Task: estimate the DFT (PBEsol) result for Lu₂GeSe (space group R-3m) (fixed Lu₂SiSe cell).
Answer: density of states N(E) averaged over approximately EF ± 0.2 eV 0.231 states/eV per atom, average band velocity magnitude at EF 5.352 10⁵ m/s, Hill shear modulus 47.87 GPa, aggregate Young's modulus Y (VRH) 119.5 GPa, second-order elastic constant C11 133.0 GPa and second-order elastic constant C12 46.35 GPa

Q: What does r2SCAN+D3(BJ) give for HfSnSe4 (space group P-3m1) (-1% biaxial strain in the (0001) plane)?
A: The cell volume per atom is 25.4 Å³ per atom.

Task: estimate the r2SCAN-L result for NbW2S5Se (space group P3m1) (remark: doubtful: it includes the strain energy of another functional's geometry).
Answer: formation energy -0.73 eV per atom

Q: What does r2SCAN meta-GGA give for Zn2PN3 (space group Cmce)?
A: The directionally averaged hole effective mass (harmonic mean) is 1.188 m₀ and the median optical excitation energy is 7.886 eV.